Simulation summary

formula; space group; case; theory; remark; work function Φ [eV]; observed
MnP-type nickel monosilicide (001) surface; -; film 11.0 angstroms in thickness; DFT (PBEsol); -; 4.5; NiSi (Pnma): work function 4.82 eV
Mg2La2Sb2N (100) surface; I4/mmm; film 9.1 angstroms in thickness; DFT-LDA; -; 3.5; -
UAsTe; P4/nmm; (100) surface, 6.1 Å film; PBEsol+SOC; -; 3.8; -
Fe2RhAu; -; (100) film, film thickness ca. 8 Å, Miller indices {110} referred to the underlying tetragonal lattice; r2SCAN meta-GGA; -; 4.7; -
ScSnO2 (11-20) surface; R-3m; film 8.0 angstroms in thickness; DFT (PBEsol); doubtful; 3.4; -
Sc5SeS5 (100) surface; C2/m; film 16.4 angstroms in thickness; DFT-LDA; -; 3.7; -
Sc5AsTe5 (100) surface; C2/m; film 12.0 angstroms in thickness; DFT-LDA; -; 4.2; -
WCrB2 (110) surface; I4_1md; film 5.3 angstroms in thickness; DFT (PBEsol); -; 4.9; -
Ca2PdCuAl4; Amm2; (010) surface, 8.3 Å film; DFT (PBEsol); -; 3.8; -
Hf4Se; -; (100) film, thickness ≈ 8 Å; HSE12s; doubtful: this k-mesh is coarse for a metal; 3.3; -
La2PdNiCu; P21/m; (010) surface, 4.1 Å film; DFT (PBEsol); -; 2.8; -
TiCu2; -; (10-10) film, thickness ~7 Å, Ir replacing the outermost Cu atoms; MS1; -; 5.1; -
Fe5Ge (11-20) surface; P-3m1; film 6.0 angstroms in thickness; DFT (PBEsol); -; 4.9; -
TiCrC; R3m; (11-20) surface, 7.4 Å film; HSE06 hybrid DFT; -; 3.3; -
EuPd3; -; (111) film, thickness ~7 Å, La replacing the outermost Eu atoms; DFT (PBEsol); -; 3.7; -
Hf4ZrC5 (110) surface; I4/m; film 15.5 angstroms in thickness; HISS; -; 4.0; -
Ti2CSb; R-3m; (11-20) surface, 9.6 Å film; DFT (PBEsol); -; 4.0; -
Sc3P (010) surface; Pnma; film 12.4 angstroms in thickness; HSE06 hybrid DFT; -; 3.2; -
RuCo2Ni2 (100) surface; C2/m; film 3.6 angstroms in thickness; optPBE-vdW; -; 5.1; -
Fe8Sn (100) surface; I4/mmm; film 11.3 angstroms in thickness; DFT (PBEsol); doubtful; 4.0; -
Pt2In3 (10-10) surface; P-3m1; film 7.9 angstroms in thickness; DFT-LDA; -; 4.6; -
BaAgSn (100) surface; P4/nmm; film 9.7 angstroms in thickness; PBEsol+SOC; -; 3.0; -
Co2Sb3 (10-11) surface; R-3c; film 7.9 angstroms in thickness; r2SCAN meta-GGA; -; 4.7; -
ZrWGe (100) surface; Pnma; film 14.0 angstroms in thickness; r2SCAN meta-GGA; -; 3.1; -